DFT results

Calculations on the (112) surface of Y4Hf3O12 [P-1] (ending in O over O and 4 O) with DFT-r2SCAN yield a shift of the outer O atoms toward the vacuum, relative to the slab midplane of -0.38 Å.

Calculations on the (100) surface of Ag2CdSiSe2S2 [C2] (ending in half a plane of Ag over Se) with DFT-r2SCAN yield a shift of the outer Ag atoms toward the vacuum, relative to the slab midplane of -1.18 Å.